First-principles data

crystal; system; method; calculated direct gap Eg,dir [eV]
molybdenum trioxide; 2D sheet, -1% biaxial strain in its plane; HSE06@PBE; 4.242